Simulation summary

Q: What does r2SCAN meta-GGA give for Ta2WMoN2 (space group P4mm)?
A: The rigidity modulus is 188 GPa and the E is 475 GPa.

Q: What does r²SCAN+U give for K₂FeGeO₄ (space group No. 20)?
A: The net spin moment is 0.0 Bohr magnetons per atom.

Q: What does r2SCAN meta-GGA give for Ba3AuSn33 (space group R3m) (remark: with spin-orbit coupling)?
A: The ΔE vs. competing phases is 51 meV/atom.

Task: estimate the r2SCAN meta-GGA result for Y₂PaRu₂ (space group No. 43).
Answer: net spin moment 0.0 Bohr magnetons per atom

Q: What does r2SCAN meta-GGA give for Tl₂Zn₃Se₄ (space group No. 13)?
A: The rigidity modulus is 12 GPa and the E is 33 GPa.

Task: estimate the r2SCAN meta-GGA result for Fe₂NiPd(102) (space group No. 123).
Answer: surface energy γ 2.0 J/m2

Task: estimate the r2SCAN meta-GGA result for Sb₂As₂Te₉ (space group No. 20) (no spin).
Answer: formation energy from the elements 0.0 eV per atom

Task: estimate the HSE06 hybrid DFT result for Be₂Ge₅N₈ (space group No. 11) (wavelength: 589).
Answer: HSE06 refractive index at 589 nm 2.16 and birefringence Δn (λ = 589 nm, HSE06 bands) 0.055

Task: estimate the r2SCAN meta-GGA result for ordered K₀.₅Na₀.₅Au₂ (space group No. 216).
Answer: net spin moment 0.0 Bohr magnetons per atom

Task: estimate the r2SCAN meta-GGA result for Zn₄Ga₅Al₃O₁₆(101̄4) (space group No. 166).
Answer: surface energy γ 1.4 J/m2

Q: What does r2SCAN meta-GGA give for Mg2FeH6 (space group Fm-3m)?
A: The ρ is 2.85 g/cm3, the ΔE vs. competing phases is -132 meV/atom and the E_coh per atom is 2.78 eV per atom.
Measurements on it find a density of 2.72 g/cm³.

Q: What does r2SCAN meta-GGA give for PtZn₄(001) (space group No. 8)?
A: The surface energy γ is 1.2 J/m2.

Q: What does full matrix elements in PBEsol, on HSE06's bands give for AgAlSi2AsP3 (space group P1) (carriers: holes)?
A: The full-matrix-element hole mobility is 57 cm2/V·s.

Q: What does r²SCANh give for BaTi2SnO6 (space group R3m)?
A: The net spin moment is 0.0 Bohr magnetons per atom.

Q: What does r2SCAN meta-GGA give for ScFeCo2 (space group Fm-3m)?
A: The maximum magnetic moment on an individual atom is 3.10 Bohr magnetons, the μ_0M_s is 1.11 T, the abs((N_↑ − N_↓)/(N_↑ + N_↓)) at EF is 61 % and the energy by which FM order is favored over the best competing order is 209 meV per magnetic atom.

Task: estimate the r²SCAN+rVV10 result for La₂BiO₂ (space group No. 72).
Answer: ρ 7.34 g/cm3 and E_coh per atom 6.29 eV per atom

Task: estimate the r²SCAN+D4 result for Ge2SiAs (space group R-3m).
Answer: formation energy from the elements 0.0 eV per atom

Task: estimate the r2SCAN meta-GGA result for Cu₆AlSi(100) (space group No. 25).
Answer: vacuum work function 4.6 eV

Task: estimate the r2SCAN meta-GGA result for GeO2 (space group Pbcn).
Answer: K0 250 GPa
As measured, GeO2 (rutile, P42/mnm) has a bulk modulus of 258 GPa (K' fixed at 7).

Q: What does r2SCAN meta-GGA give for Sc₃Os₂IrGe₂B (space group No. 38)?
A: The ρ is 10.72 g/cm3, the ΔE vs. competing phases is 2 meV/atom, the E_coh per atom is 6.32 eV per atom and the DOS at EF is 0.22 per eV per atom.

Task: estimate the r2SCAN meta-GGA result for Cs₃Pt₃In₅ (space group No. 187).
Answer: difference in %R between polarizations (λ = 633 nm) 4 points, ⟨ε2^inter⟩ (λ = 800–2500 nm) 11.6, mean absorption cross section per unit volume of a small sphere in water at wavelengths from 700 to 1350 nm 7.3 μm² per μm³ and mean absorption cross section per unit volume of a small sphere in water at wavelengths from 400 to 700 nm 27.1 μm² per μm³

Q: What does BSE on r²SCAN give for Ru2OCl6 (space group C2/m)?
A: The oxygen K-edge XANES linear dichroic signal is 8.38 Mb and the energy of the first O K-edge peak below the conduction band minimum (BSE) is 1.9 eV.

Task: estimate the HSE06 hybrid DFT result for Na₂Zn₃Ge₃P₄S₄ (space group No. 81).
Answer: calculated minimum direct energy gap 2.25 eV, ρ 3.37 g/cm3 and ΔE vs. competing phases 49 meV/atom

Q: What does DFT (PBEsol) give for Os₄Si₃ (space group No. 62)?
A: The net spin moment is 0.0 Bohr magnetons per atom.

Q: What does HSE06 hybrid DFT give for TiSeS₂ (space group No. 11) (carriers: electrons)?
A: The smallest vertical energy difference, up to 5 eV, between the electron band and the next band near the conduction band edge in HSE06 is 0.31 eV and the limited density-of-states mass md for electrons with the HSE06 hybrid functional is 0.78 mₑ.

Q: What does an independent-particle absorption spectrum (r²SCAN, shifted to HSE06's gap) give for Y₄Si₃H₄Br₄F₁₀ (space group No. 2)?
A: The calculated blueshift of the optical absorption onset from the electronic band gap is 0.13 eV, the birefringence at a wavelength of 589 nm is 0.355 and the n at 589 nm is 1.87.

Q: What does r²SCAN+rVV10 give for Be₃TeSe₂(010) (space group No. 9)?
A: The ionisation energy is 5.9 eV.

Task: estimate the Meep, on r²SCAN+rVV10 result for HgNbS₂ (space group No. 26).
Answer: dense-line contrast of the mask 94.6 % and mask's best-focus shift between two pitches 6.6 nm

Q: What does r2SCAN meta-GGA give for NbCu₃ (space group No. 129)?
A: The rigidity modulus is 45 GPa and the E is 124 GPa.

Q: What does HSE06+D3 give for Ag₂BeSiTe₄ (space group No. 121)?
A: The net spin moment is 0.0 Bohr magnetons per atom.

Task: estimate the r2SCAN meta-GGA result for UMnC₂ (space group No. 129).
Answer: net spin moment 0.0 Bohr magnetons per atom

Task: estimate the r2SCAN meta-GGA result for ReGaSi(110) (space group No. 129).
Answer: surface energy γ 2.1 J/m2